formula, symmetry, expt., method, "κ_L along a at 300 K (BTE, r2SCAN) [W/mK]", b-axis lattice thermal conductivity at 300 K from the Boltzmann transport equation with r2SCAN [W/mK], κ_L along c at 300 K (r2SCAN-BTE) [W/mK], "phonon mean free path at which the normalized cumulative κ_L reaches 0.5 (BTE with r2SCAN, T = 300 K) [nm]", "isotopically pure average lattice thermal conductivity at 300 K (r2SCAN, BTE) [W/mK]", "four-phonon contribution to the total scattering rate of heat-carrying phonons at 300 K (BTE, r2SCAN) [%]"
MgZn4S5, Imm2, -, r2SCAN+rVV10, 20.84, 14.29, 18.09, 271.5, 18.47, 12.4
AlAsO4, P3221, -, DFT-r2SCAN, 3.41, 3.41, 7.34, 32.1, 4.72, 25.9
Ag2CuAsS4, C2, -, DFT-r2SCAN, 0.33, 0.35, 0.32, 6.3, 0.34, 30.0
coesite (SiO2), -, "SiO2 (quartz, P3121): thermal conductivity 6.69 W/(m K) (single crystal, in the basal plane, 273 to 290 K), thermal conductivity 12 W/(m K) (along c, normal conditions)", DFT-r2SCAN, 9.39, 6.96, 9.23, 46.2, 9.06, 15.0